First-principles data

Q: What does PBE give for SiZr3O8 (Pmm2, orthorhombic)?
A: The theoretical E_gap is 2.98 eV.

Task: estimate the PBEsol result for FeZn (Pm-3m, cubic).
Answer: net magnetization 0.97 μB per atom

Q: What does PBE+D3(BJ) give for ordered MoSe1.5Te0.5 (P3m1, trigonal) ((0001)-plane biaxial strain: -0.75%)?
A: The electron band mass is 0.50 m₀.

Q: What does PET-OMat-S (machine-learned potential) give for MnS (P63/mmc) (-1.6% uniaxial strain along [11-20])?
A: The ΔE vs. the undeformed cell is 0.961 meV/atom and the uniaxial tensile stress (negative in compression) is -1.463 GPa.

Q: What does r2SCAN give for Rb2Pd3Se4 (Fddd) (remark: doubtful: it includes the strain energy of another functional's geometry)?
A: The formation energy is -0.83 eV/atom.

Task: estimate the r2SCAN result for CuCrSe2 (R-3m, rhombohedral).
Answer: density of states within about 0.2 eV of the Fermi energy 0.194 states/eV per atom, Fermi velocity averaged over the Fermi surface 4.318 10⁵ m/s, spin polarization ratio near the Fermi energy 71.40 % and maximum local spin moment 3.314 Bohr magnetons

Task: estimate the rev-vdW-DF2 result for GaB5N3P3 (P3m1, trigonal) (pressure: 1.5 GPa).
Answer: cell volume per atom 9.7 Å³/atom

Task: estimate the rev-vdW-DF2 result for PbSiCSn (P3m1, trigonal) (pressure: 1.5 GPa).
Answer: a 3.332 Å, unit-cell parameter c 26.12 Å, theoretical density 7.259 g/cc, ⟨d_NN⟩ 2.325 Å, shortest Sn–neighbor distance in the first coordination shell 2.128 Å and first-shell Sn bond distance (max.) 3.596 Å

Q: What does PW91 give for BaCaTi2O6 (P4mm, tetragonal) (remark: doubtful)?
A: The electron band mass is 0.62 m₀.

Q: What does PBE give for LiBiO2 (P4mm)?
A: The m_h* (harmonic average over directions) is 0.833 m₀.

Task: estimate the PET-OMat-S (machine-learned potential) result for Na2Al2SiAs (P4mm, tetragonal).
Answer: arithmetic mean of the Voigt and Reuss shear moduli 16.56 GPa, E_VRH 42.65 GPa, C11 54.36 GPa, C12 26.70 GPa, C13 21.02 GPa and C33 55.66 GPa

Task: estimate the PBEsol result for an isolated sheet of Bi2As2SeTe5 (remark: doubtful).
Answer: electron affinity χ 4.36 eV

Q: What does PBE give for MgZr2O5 (Cmcm, orthorhombic)?
A: The electron band mass is 1.54 m₀.

Task: estimate the LDA result for BiNbS2Se2 (P3m1, trigonal).
Answer: density of states within about 0.2 eV of the Fermi energy 0.784 states/eV per atom

Task: estimate the PW91 result for PtCu (Pm-3m).
Answer: cell volume per atom 13.8 Å³/atom

Task: estimate the PBE result for La2AlLuO6 (Pm, monoclinic) ((001)-plane biaxial strain: +0.8%).
Answer: cell volume per atom 16.8 Å³/atom

Q: What does PBE give for TiNbCo4Al2 (P4/mmm, tetragonal)?
A: The theoretical density is 6.949 g/cc, the ⟨d_NN⟩ is 2.554 Å, the a is 4.178 Å, the unit-cell parameter c is 5.893 Å and the average distance from the Co site to its 8 nearest neighbors is 2.556 Å.

Task: estimate the PBE result for Ta2S5 (C2/m).
Answer: bulk modulus 28 GPa

Q: What does PBE give for Hf2SiN4 (Cc, monoclinic)?
A: The cell volume per atom is 11.7 Å³/atom.

Task: estimate the PBE result for K2Au2GeSe4 (Fddd) (on the lattice of K2Ag2GeSe4) (remark: doubtful).
Answer: mean electronic dielectric constant ε_∞ 6.659 and orientationally averaged refractive index in the long-wavelength limit 2.580

Task: estimate the LAK result for fcc Ni.
Answer: net magnetization 0.79 μB per atom
As measured, Ni (Fm-3m) has a saturation moment per atom of 0.606 μB (extrapolated to 0 K).

Q: What does HSE06@PBE give for PbSO3 (P21/m, monoclinic) (+2% uniaxial deformation along [001]) (remark: doubtful: the step to a band edge, which was taken from another method's bands, may not hold here)?
A: The theoretical E_gap is 4.39 eV.

Task: estimate the PET-OMAD-S (machine-learned potential) result for NbTi3Si2Ge2 (Pmmm, orthorhombic) (+2% uniaxial deformation along [001]).
Answer: ΔE vs. the undeformed cell 2.803 meV/atom and uniaxial tensile stress (negative in compression) 2.979 GPa

Q: What does PBEsol give for NaAg2NbTe4 (I-42m, tetragonal) (remark: doubtful: the gap is so narrow that the bands may be crossed or inverted)?
A: The theoretical E_gap is 0.05 eV.